A surface O atom (bonded to H and Zn, and to B of the adsorbate; donating an H bond to O; level with the adsorbate-free surface's top heavy atom) beside the adsorbed product of the step O-H* + BCl3 → O-BCl2* + HCl on hydroxylated w-ZnO(10-10), 3.0 OH_t + 3.0 OH_b + 3.0 H2O per nm² (areal coverage of 0.75 per square nanometer) was studied in HSE06 ΔSCF on r²SCAN+rVV10 geometries (remark: its lab check passed, but had no case like this; the product may have lower forms), where its core-level O 1s binding energy (from the vacuum level of the adsorbate-free surface, calibrated to one measured line) equals 537.90 eV and its core-level O 1s binding-energy shift (relative to the substrate's own line) equals 2.95 eV.

A Ga atom (neighbours O at 1.86, 1.90 and 1.90 Å; H at 1.55 Å; nearest metal Ga at 2.77 Å; 1.55 Å from the defect) at interstitial H (charge -1; as H on metal; nearest metals Ga at 1.5 Å, Zn at 2.4 Å, Ga at 2.5 Å, Ga at 2.9 Å and Ga at 3.3 Å) in amorphous Ga-Zn oxide (Ga:Zn = 2:1) was studied in LAK on r²SCAN geometries (remark: such values missed their lab check; a learned potential made the glass; usually not the lowest form at this charge), where its quadrupole coupling C_Q of ⁷¹Ga equals -26.8 MHz and its field-gradient asymmetry η equals 0.41.

Within HISS + one-dimensional multiphonon theory with HSE06 coupling, the point defect V(Be) in wurtzite BeO (space group P63mc) (net magnetization 2 μB (q = 0), 1 μB (q = -1)) (remark: the carrier changes its orbital on the way; from an extrapolated curve; such values missed their lab check badly, and real capture can be far faster) is found to have a direct multiphonon capture cross-section at 300 K (hole capture at charge -1) of 7.2e-15 cm².

Within harmonic transition-state theory on r²SCAN+rVV10//rev-vdW-DF2, the surface reaction SiH(CH3)3_ads → Si(CH3)3_ads + H_ads on Mo(110) with 10.7 × 10¹⁴ cm⁻² of preadsorbed Si (lateral cell area: 1.12 nm²) (remark: the same calculation in rev-vdW-DF2 missed its lab check on clean surfaces' barriers; may be too fast, as any rise to the separated fragments isn't counted) is found to have a log10 of the forward rate constant in s⁻¹ (200 °C) of 11.7, a log10 of the forward rate constant in s⁻¹ (300 °C) of 11.7, a log10 of the forward rate constant in s⁻¹ (400 °C) of 11.8 and a log10 of the reaction probability per collision from the gas (300 °C) of -0.4.

Within r²SCAN+rVV10, Al substituting for Ni at the coincidence interface of Pnma NiSi(010) with two sheets of graphene (substituting for Ni 1.1 Å from the interface plane, one solute atom per 1.13 nm², matched at 4:21 surface cells, rotated by 12.6°, graphene strained by 2.4% and 1%) (remark: not checked against measurements; an idealized interface, with no sites tried inside the graphene) is found to have a segregation energy from a substitutional site in bulk NiSi (negative if bound) of -1.44 eV.

Within r²SCAN+rVV10, single Li atom on suspended pristine single-layer 1H-WSe2, 2% biaxial tension applied (in its adsorbed configuration) (remark: this method missed its lab check) is found to have a distance from the sheet's mid-plane of 3.11 Å.

Si2H6* dissociation to 2 SiH3* on the Si termination of NiSi2(111), precovered with 15.6 Ni per nm² (lateral cell area: 1.15 nm²) was studied in RPBE//rev-vdW-DF2 (remark: the surface itself rearranges; it binds differently on the clean surface), where its energy of the transition state less that on the clean surface, both relative to the gas equals -2.35 eV.

Within r2SCAN meta-GGA, a Zn atom (bonded to 4 O; 3.80 Å from the defect) at interstitial H (charge -1; as H on metal; nearest metals Zn at 1.6 Å, In at 1.9 Å, Zn at 2.4 Å, Zn at 2.5 Å and Ga at 2.9 Å) in amorphous 2:1:3 indium-gallium-zinc oxide (remark: not checked against measurements; a learned potential made the glass; usually not the lowest form at this charge; without the cell's charged background, about 0.2 eV higher per unit of positive charge; with the core hole its sign may differ) is found to have an initial-state Zn 1s binding-energy shift (relative to its element's mean in the defect-free film) of 0.20 eV and an initial-state Zn 1s binding-energy shift (relative to the same atom without the defect) of 0.04 eV.

gaseous Ti(C5Me5)(OMe)2 (name: dimethoxo(pentamethylcyclopentadienyl)titanium) was studied in binary-encounter-Bethe (BEB) theory on G0W0 levels//ωB97X-D3(BJ) (remark: not checked against measurements), where its peak total electron-impact ionization cross section equals 41.3 Å² and its electron energy at the peak of the ionization cross section equals 74 eV.

Within rev-vdW-DF2, SiH2Cl2* → SiHCl2* + H* on I-precovered, Si-terminated TaSi2(10-12) (6.5 I/nm²) (lateral cell area: 1.53 nm²) (remark: this method missed its lab check on clean surfaces' barriers; the surface itself rearranges; the layer rearranges into a higher form than its reference, and a lower one may exist; an adsorbed state may be short-lived; the barrier may be too high, as the path starts above the reactants' lowest state; the search may have missed a lower arrangement of the layer) is found to have a reverse activation barrier from the separately adsorbed products of 1.93 eV.

Within LAK on r²SCAN geometries, an O atom (bonded to 2 In and 1 Ga; 2.95 Å from the defect) at interstitial H (charge -1; as H on metal; nearest metals Zn at 1.8 Å, In at 1.8 Å, Zn at 3.2 Å, Ga at 3.4 Å and Ga at 3.7 Å) in amorphous In-Ga-Zn oxide (In:Ga:Zn = 4:1:1) (remark: such values missed their lab check; a learned potential made the glass; usually not the lowest form at this charge; includes a lasting rearrangement of the glass; the sign means little, as η is near 1) is found to have a quadrupole coupling C_Q of ¹⁷O of 3.32 MHz.

Within r2SCAN meta-GGA, an O atom (bonded to 1 Ga and 3 Zn; 3.12 Å from the defect) at an O vacancy holding two H (charge 0; as two H on metals; the missing O was bonded to 1 Ga and 3 Zn; nearest metals Ga at 1.8 Å, Zn at 2.1 Å, Zn at 2.2 Å, Zn at 3.1 Å and Zn at 3.2 Å) in a-Ga-Zn-O (cation ratio Ga:Zn = 1:2) (remark: such values missed their lab check; a learned potential made the glass; includes a lasting rearrangement of the glass; the sign means little, as η is near 1) is found to have a quadrupole coupling C_Q of ¹⁷O of -1.91 MHz and a field-gradient asymmetry η of 0.97.

A nearest-neighbor Li(Ga)–B(Ga) pair in wurtzite GaN (space group P63mc) (net magnetization 1 μB (q = +1), 0 μB (q = 0), metastable geometry for q = +1) was studied in HISS + one-dimensional multiphonon theory with HSE06 coupling (remark: the same atoms are lower as another defect; such values missed their lab check badly, and real capture can be far faster), where its direct multiphonon capture cross-section at 300 K (hole capture at charge 0) equals 2.1e-15 cm².

A nearest-neighbor Al(Hf)–Al(Hf) pair in baddeleyite-type HfO2 (net magnetization 1 μB (q = -1), 0 μB (q = -2), metastable geometry for q = -2) was studied in HISS (remark: one charge is never the lowest (negative U); one vibration describes it poorly; the carrier changes its orbital on the way; such barriers missed their lab check, and real ones can be far lower), where its Marcus capture barrier (electron capture at charge -1) equals 1.18 eV.

The point defect C(Al) in alpha-Al2O3 (net magnetization 1 μB (q = -2), 2 μB (q = -3)) was studied in HISS (remark: one charge is never the lowest (negative U); the spin is unsure; this method missed its lab check), where its transition level above valence band (-2/-3) equals 6.58 eV and its transition level below conduction band (-2/-3) equals 2.87 eV.

Within r²SCAN+rVV10, a bilayer of GaSe-type Ga2SSe (S-Ga-Ga-Se from the bottom) on SnS2 in AbC BccB stacking (sites lettered from the bottom, anions in capitals, strained to a common lattice) (remark: not checked against measurements) is found to have a valence band maximum relative to the vacuum above (at 0.21 of the way from Γ to K) of -6.086 eV, a share of the valence band maximum on layer 1 from the bottom of 8 %, a share of the valence band maximum on layer 2 from the bottom of 92 %, a conduction band minimum relative to the vacuum above (at M) of -4.956 eV, a share of the conduction band minimum on layer 1 from the bottom of 98 % and a share of the conduction band minimum on layer 2 from the bottom of 2 %.

The point defect Al(i) in zinc-blende BP (space group F-43m) (q = +2, 1 unpaired spin, defect density 1e20 cm⁻³, without phonon-carrier scattering) was studied in HSE06 (partly with r²SCAN force constants) + T-matrix and Boltzmann transport (remark: the same calculation in r2SCAN missed its lab check on dopants that give free carriers; leaves out scattering by the defect's spin or reorientation; from a small supercell, whose images affect the defect strongly; the force constants are rough), where its mean phonon-defect scattering rate (1.5 THz) equals 0.054 ns⁻¹, its mean phonon-defect scattering rate (2 THz) equals 0.18 ns⁻¹, its mean phonon-defect scattering rate (3 THz) equals 1.1 ns⁻¹, its mean phonon-defect scattering rate (4 THz) equals 4.7 ns⁻¹, its mean phonon-defect scattering rate (6 THz) equals 67 ns⁻¹ and its mean phonon-defect scattering rate (8 THz) equals 130 ns⁻¹.

Within TASK on r²SCAN geometries, InAs:Zr (F-43m, N_Zr = 5.6×10²⁰ cm⁻³, 3.12% of In sites) (periodic array of neutral dopants, at the undoped r2SCAN+rVV10 lattice, site symmetry 222, no spin-orbit coupling) (remark: not checked against measurements; another form is close in energy, and other methods may prefer it; dopant states pin the Fermi level, so the carrier count is an estimate) is found to have a mean energy of the second-lowest majority-spin Zr d level in the conduction band (above the valence band edge) of 1.85 eV, a bottom of the second-lowest majority-spin Zr d level in the conduction band (above the valence band edge) of 1.79 eV, a top of the second-lowest majority-spin Zr d level in the conduction band (above the valence band edge) of 1.90 eV, a filling of the second-lowest majority-spin Zr d level in the conduction band of 0.0 % and a share on Zr of the second-lowest majority-spin Zr d level in the conduction band of 63 %.

a single interstitial Co atom in a-Al3O3N (charge state 0, averaged over the lowest-energy site in each cell) was studied in r2SCAN meta-GGA (remark: not checked against measurements; a learned potential made the glass), where its solution energy (against bulk Co) equals 2.69 eV and its solution energy (against a free Co atom) equals -1.94 eV.

O on the N sublattice at the Σ5 symmetric tilt grain boundary with (210) boundary plane and [001] tilt axis in rock-salt TiN (areal solute density 1/0.80 nm⁻²) was studied in r2SCAN meta-GGA (remark: not checked against measurements), where its segregation energy from a substitutional site in bulk TiN (negative if bound) (most stable site) equals -0.30 eV.

A nearest-neighbor Sr(Zr)–C(O) pair in monoclinic O2Zr (space group P21/c) (charge -1, spin 1/2, on the O site with 3 Zr at a mean 2.09 Å, about C1 symmetry, nucleus: Zr with 6 O at 2.04 to 2.32 Å and 1 C at 2.27 Å, 2.27 Å from the atom with the most spin) was studied in DD-PBE0 on HSE06 geometries, where its net spin on the atom (in its Voronoi cell) equals 0.015 electrons.

Within PBEsol on r²SCAN geometries, vacancy-assisted vanadium migration in CMo (space group P-6m2) (occupying the Mo lattice site, associated with a missing Mo atom) (remark: not checked against measurements) is found to have a solute-vacancy binding energy (positive if they attract) of 0.10 eV.

An In atom (bonded to 5 O; 3.72 Å from the defect) at an O vacancy (charge 0; the missing O was bonded to 1 In, 1 Ga and 1 Zn; nearest metals Zn at 1.5 Å, In at 1.6 Å, Ga at 2.6 Å, Ga at 3.3 Å and In at 3.7 Å) in melt-quenched amorphous InGaZnO4 (quench rate 3 K/ps) was studied in r2SCAN meta-GGA (remark: such values missed their lab check, which had only other elements; a learned potential made the glass), where its quadrupole coupling C_Q of ¹¹⁵In equals 97 MHz and its field-gradient asymmetry η equals 0.65.

The reaction GaCH3(g) + NH2* → NH(GaH(CH3))* (insertion in a surface bond) at a surface In atom on H-terminated InN(0001) apart from the reaction site (fractional H surface coverage 0.75, In-H at a neighbouring site, slab supercell with 1.30 nm² surface area per side) was studied in r²SCAN+rVV10 (remark: not checked against measurements; the path was followed in a higher electronic state; the surface rearranged as it relaxed), where its transition-state energy (relative to the separated reactants) equals -1.06 eV and its reverse barrier equals 0.76 eV.

Within r²SCAN+rVV10, a Ge adatom on Ni(111) (remark: this method missed its lab check on barriers) is found to have a hopping diffusion barrier in the easiest direction of 0.113 eV.

InGaZnO4:Re (R3m, 11.1% substitution on the Zn site, [Re] = 1.4×10²¹ cm⁻³) (crystal whose Ga and Zn sit in distinct layers, charge-neutral dopants in a periodic supercell, lattice of the undoped host from r2SCAN, local symmetry 1, spin-orbit omitted) was studied in HSE06 on r²SCAN geometries (remark: not checked against measurements; another form is close in energy, and other methods may prefer it), where its band velocity relative to the undoped band's (corrected for the array's band folding, at the Fermi surface) equals 0.98, its spectral weight kept by the unfolded band (at the Fermi surface) equals 94 %, its share of the band on Re (at the Fermi surface) equals 3.3 % and its share of the band on the replaced atom before doping (at the Fermi surface) equals 0.9 %.

Within LAK + Landauer transport, Mo at the Σ3 (111)[1-10] symmetric tilt grain boundary (coherent twin) in fcc Rh (substituting for Rh, 1.33 solute atoms per nm²) (remark: the same calculation in r2SCAN missed its lab check on pure metals' clean boundaries; may not be converged) is found to have a specific resistance added to the clean boundary's of 0.0581 fΩ m², a specific resistance of 0.125 fΩ m², a mean electron reflection probability of 21.9 % and a Landauer conductance per area of 1.748 ×10¹⁵ S/m².

A nearest-neighbor H(i)–S(C) pair in diamond (C) (net magnetization 0 μB (q = +1), 1 μB (q = 0)) was studied in DD-r²SCAN (remark: such barriers missed their lab check, and real ones can be far lower), where its Marcus capture barrier (electron capture at charge +1) equals 0.50 eV.

Within DD-PBE0 on HSE06 geometries, a nearest-neighbor Zr(Al)–Hf(Al) pair in wurtzite AlN (charge 0, spin 1, about Cs symmetry, nucleus: N with 3 Al at 1.89 to 1.90 Å, 1 Hf at 2.10 Å and 1 Zr at 2.79 Å, 2.79 Å from the atom with the most spin) (remark: the ground state is unsure) is found to have an isotropic ¹⁴N hyperfine coupling a of 0.50 MHz, an axial ¹⁴N hyperfine coupling b (A∥ = a + 2b) of -0.69 MHz, a quadrupole coupling eQVzz/h of ¹⁴N of -1.09 MHz and a net spin on the atom (in its Voronoi cell) of 0.086 electrons.

V_O with added N near the a-ZrO2/a-SiO2 interface (d_int = 0.3 Å (in a-ZrO2, from interface #1)) was studied in HSE06 hybrid DFT (remark: one site in one model; a lower structure may be missing; the defect moves or rebonds away from this site; includes a wider rearrangement of the stack; not checked against measurements), where its binding energy (positive if bound) relative to a free N atom (charge +2 before and after) equals 1.30 eV.

Within HSE06 on r²SCAN geometries, an O atom (bonded to 2 In and 1 Ga; 3.95 Å from the defect) at an O vacancy holding two H (charge +2; as one H on metal and a hydroxyl; the missing O was bonded to 1 In, 1 Ga and 1 Zn; nearest metals Ga at 1.7 Å, In at 2.3 Å, Zn at 2.4 Å, In at 3.3 Å and Zn at 3.4 Å) in amorphous 2:1:2 indium-gallium-zinc oxide (remark: such values missed their lab check; a learned potential made the glass) is found to have a quadrupole coupling C_Q of ¹⁷O of 5.75 MHz.

a capacitor at V = 0 (film: wurtzite Al0.67Sc0.33N (0001), both electrodes: TiN (111) with Ti termination) (8 cation planes thick, ordered alloy with zigzag chains of the rarer cation, rock-salt TiN strained to fit the film, single domain, with Al in place of the metal of the electrode's first plane at its top interface, polarized toward the top interface) was studied in TASK on r²SCAN+rVV10 geometries (remark: not checked against measurements; the electrode is strained by up to 5.6%), where its out-of-plane electric field in the film (negative if it opposes the polarization) equals 6.7 MV/cm.